Mo(110) slab with a p(2×1) array of O adatoms in threefold-coordinated hollows (½ monolayer), surface Mo atom (bonded to O and 10 Mo, and to F of the adsorbate; 1.1 Å below the adsorbate-free surface's top heavy atom; one of 4 alike) beside reacted MoF6 (split into F4Mo (on Mo and O) and 2 × F (on Mo)), 0.89 nm⁻² coverage | RPBE ΔSCF on r2SCAN+rVV10 geometries (remark: its lab check passed, but had no case like this; other products may be lower) | Mo 3d5/2 binding energy (referenced to the Fermi level, calibrated to one measured line) 228.05 eV | ΔBE(Mo 3d5/2) vs. the substrate peak 0.16 eV